First-principles data

HSE06 run on ZrSb12O20 (space group I23, cubic) finished: theoretical least direct gap = 3.61 eV